Calculated properties

We ran harmonic transition-state theory on r2SCAN+rVV10//rev-vdW-DF2 on the reaction Ru(cymene)(chd)* → Ru(cyclo[CH2CHCHCHCHCH])(cymene)* + H* on Ru(0001) precovered with 7.5 O per nm² (1.59 nm² cell, chd: 1,3-cyclohexadiene, cymene: p-cymene) (remark: the same calculation in rev-vdW-DF2 missed its lab check on clean surfaces' barriers; any barrier to entering the layer is left out; may be too fast, as any rise to the separated fragments isn't counted) and found that its log10 of the unblocked reaction probability per gas-surface encounter at 300 °C (no blocking by the layer) is 0.0.